First-principles data

r2SCAN+rVV10 predicts that the reaction SiH3(nBu) → C4H11Si* + H* (by C-H scission; SiH3(nBu) = butylsilane) on pristine Ru(0001) (surface cell area 1.01 nm²) (remark: other bonds change too) has a d<sub>TS</sub>(C–H) of the bond cleaved in the reaction of 1.63 Å and a minimum possible magnitude of the transition state's imaginary frequency of 894 cm^-1. r2SCAN+rVV10 gives the reaction MeSH → CH3S* + H* (by C-H scission; MeSH = methanethiol) on pristine Mo(110) (surface cell area 1.12 nm²) a d<sub>TS</sub>(C–H) of the bond cleaved in the reaction of 1.43 Å and a minimum possible magnitude of the transition state's imaginary frequency of 1080 cm^-1. r2SCAN+rVV10 gives the reaction HfCp(NMe2)3 → C11H22HfN3* + H* (by C-H scission; HfCp(NMe2)3 = (cyclopentadienyl)tris(dimethylamido)hafnium) on bare W(110) (1.13 nm² cell) (remark: crowded by its periodic images) a d<sub>TS</sub>(C–H) of the bond cleaved in the reaction of 1.46 Å, a minimum possible magnitude of the transition state's imaginary frequency of 1125 cm^-1 and a ΔE<sub>ZPE</sub> of the transition state with respect to the isolated reactants of -0.10 eV.